{"formula": "aqueous conversion of [Fe(C2H8N2)(OH)(H2O)3]²⁺ (octahedral, sextet, ligand bound by 2 amine N) to [Fe(C2H8N2)(OH)(H2O)2]²⁺ (trigonal bipyramidal, sextet, ligand bound by 2 amine N)", "case": "balanced by liquid water; ligand, in any protonation state: ethylenediamine", "xc": "ωB97M-V/SMD//B3LYP-D4 with no outer waters", "remark": "not checked against measurements", "standard Gibbs energy change at 25 °C [kJ/mol]": 21.9}
{"formula": "1st TS of Ge-O scission in GeO2 wet etching (etchant HCl, water solvent, cluster model GeCl(OH)2-OGeH3)", "case": "3 further explicit waters, etchant at 1 mol/L, its parts already together, associative path; at this point: Ge-Cl forms", "xc": "ωB97M-V/SMD//B3LYP-D4", "Ge-O Wiberg bond order (bond to the leaving group)": 0.69, "intrinsic atomic orbital charge on the central Ge [e]": 1.52, "intrinsic atomic orbital charge on the leaving O [e]": -0.90, "Ge-Cl Wiberg bond order (forming bond)": 0.27}
{"formula": "(100) HfF4", "case": "reaction HfH2* + F* + H2(g) → HfH3* + HF(g) at a top Hf atom (originally bonded to 6 F), surface unit cell of 1.52 nm²", "xc": "RPBE//r2SCAN+rVV10", "remark": "not checked against measurements", "reaction energy of the ligand's uptake [eV]": 1.79}
{"formula": "substitutional F at the O site in amorphous InGaZnO4", "case": "E_F = CBM, chemical-potential references ½F2, ½O2", "xc": "DD-PBE0", "remark": "a learned potential made the glass; not checked against measurements; some sites trap no further electrons; some of its traps are shallow in r2SCAN, and may ionise in a larger cell", "standard deviation over sites of the formation energy (charge -1) [eV]": 0.73}
{"formula": "Cl solute at the Σ9 (221)[1-10] STGB in fcc Ir", "case": "replacing Ir, 4.51 solute atoms per nm²", "xc": "r2SCAN + Landauer transport", "remark": "this method missed its lab check on pure metals' clean boundaries; the solute changed the boundary's structure; may not be converged", "specific resistance added to the clean boundary's [fΩ m²]": 0.126, "specific resistance [fΩ m²]": 0.760, "mean electron reflection probability [%]": 59.8, "Landauer conductance per area [×10¹⁵ S/m²]": 0.7867}
{"formula": "structural model 3 of SiO2 on (001)-oriented Si", "case": "Si atom (bonded to 4 Si at 2.39 to 2.55 Å; 0.8 Å from the defect's centre; 4.2 Å into the Si from the interface) at a Si vacancy (charge -1; spin moment 1 μB; 4.8 Å into the Si from the interface) in a stack", "xc": "r2SCAN ΔSCF on HSE06 geometries", "remark": "atoms' shifts narrowly missed their lab check; one small model of the interface; the mean of any spin-split line; atoms move off their sites; the frozen core made Si's shifts 12% too large in test molecules", "core-level Si 2p binding-energy shift (relative to the mean line inside the Si without the defect) [eV]": 0.09}
{"formula": "yttrium–scandium co-doped tetragonal Hf0.5Zr0.5O2 (P42/nmc), on 3.12% and 3.12% of cation sites respectively, with 1.56% of O sites vacant as compensation", "case": "stress-free, Hf15Zr15YScO63 SQS supercell, one configuration", "xc": "HSE06 on r2SCAN+rVV10 geometries", "remark": "not checked against measurements", "calculated band gap (counting any defect levels) [eV]": 5.7}
{"formula": "gas-phase reaction MoOF4 + Si(OOH)(OSiH3)3 → MoO(OOSi(OSiH3)3)F3 + HF", "case": "second reactant: a molecular model of a hydroperoxide; surface modeled: silica", "xc": "PW6B95-D3(BJ)//ωB97X-D3(BJ)", "remark": "not checked against measurements; the new group bends back onto the metal, which a surface may not allow", "reaction enthalpy at 298 K [kJ/mol]": -8.7}
{"formula": "RuAl", "sg": "Pm-3m", "case": "Ta on Al's site", "xc": "RPBE on r2SCAN geometries", "remark": "not checked against measurements", "solution energy (against bulk Ta and bulk Al) [eV]": -0.46}
{"formula": "[Si(H3SiO4)(OH)3] = [Si(H2SiO4)(OH)3]⁻ + H⁺ in aqueous solution", "case": "ligand, in any protonation state: silicate", "xc": "LC-ωPBE-D3(BJ)/SMD//B3LYP-D4 with no outer waters and a literature proton hydration energy", "remark": "the same calculation in ωB97M-V/SMD missed its lab check; the method's mean absolute error on like measurements is 4.1 log units", "pKa at 25 °C": 12.4}
{"formula": "polar o-phase (Pca21) HfO2 (101) film with 8 layers of metal ions and vacuum on both sides", "case": "polar c direction, ε_∥ = -1.5% (biaxial), both faces bare, their signs taken from the polarization as cut", "xc": "r2SCAN+rVV10", "remark": "not checked against measurements; the film left that phase as it relaxed, and what it became depends on the search", "effective coordination number in cation layer 1 (counted from the polarization's positive face)": 4.8, "effective coordination number in cation layer 2 (counted from the polarization's positive face)": 6.1, "effective coordination number in cation layer 3 (counted from the polarization's positive face)": 6.2, "effective coordination number in cation layer 4 (counted from the polarization's positive face)": 6.0, "effective coordination number in cation layer 5 (counted from the polarization's positive face)": 6.0, "effective coordination number in cation layer 6 (counted from the polarization's positive face)": 6.2}
{"formula": "O_i in a supercell of m-HfO2(010) between TiN(001) electrode slabs with an added 3.7 O per nm²", "case": "distance to the outermost electrode plane 2.0 Å, interface 2, sheet density 9.4×10¹³ cm⁻²", "xc": "HSE06", "remark": "one site in one model; not checked against measurements", "formation energy at the electrode's Fermi level (against O2 molecules) [eV]": -2.24}